Compound & Space group & System & Theory & Remark & Result \\
\hline
ordered W$_{0.75}$Mo$_{0.25}$S$_{0.5}$Se$_{1.5}$ & P3m1 & uniaxially strained by +1.2% along [11-20] & GFN1-xTB (tight binding) & - & calculated smallest direct gap 1.377 eV \\
CsO$_{3}$Cl & P2$_{1}$/m & - & DFT-LDA & doubtful & hole mass (harmonic mean over directions) 3.662 m_e \\
InAg$_{3}$ & P-3m1 & - & GGA-PBEsol & - & lattice constant a 3.011 Å; lattice constant c 9.263 Å; density 10.01 g/cm³; mean distance to the nearest neighbour 2.866 Å \\
RuTiNb$_{2}$O$_{8}$ & P2/m & - & GGA-PBE & - & density of states within about 0.4 eV of the Fermi level 0.372 states/eV per atom; spin polarisation near the Fermi level -17.83 %; largest spin moment on one atom 0.463 μB \\
Al$_{4}$HgNi & R-3m & - & GGA-PBEsol & - & lattice constant a 4.137 Å; lattice constant c 21.11 Å; density 5.847 g/cm³; mean distance to the nearest neighbour 2.436 Å; shortest distance from Hg to its first shell of neighbours 2.668 Å; longest distance from Hg to its first shell of neighbours 2.844 Å \\
WNb$_{2}$CN$_{2}$ & Imm2 & - & GGA-PBE & - & density of states within about 0.4 eV of the Fermi level 0.133 states/eV per atom; energy relative to the Amm2 order 5.594 meV/atom \\
Ti$_{2}$PbEuO$_{6}$ & I-42m & with the lattice vectors of BaEuTi$_{2}$O$_{6}$ & AM05+U & - & largest spin moment on one atom 6.716 μB \\
LiBaP & P-62m & - & MACE-MPA-0 (machine-learned potential) & without LO-TO splitting & highest zone-center phonon 257 cm⁻¹ \\
ordered FeCo$_{2}$In$_{0.5}$Al$_{0.5}$ & R-3m & ε$_{biax}$ = +3.6% in the (0001) plane, all other strains zero & GGA-PBEsol & - & calculated band gap 0.0 eV \\
TiCs$_{2}$Cl$_{3}$Br$_{3}$ & R3m & - & HSE06 hybrid DFT & - & calculated smallest direct gap 2.924 eV \\
YSc2InN4 & P2/m & - & MACE-MPA-0 (machine-learned potential) & - & volume 13 Å³ per atom \\
Cd$_{2}$Co & Fddd & - & GGA-PBEsol & - & formation energy 0.2 eV per atom \\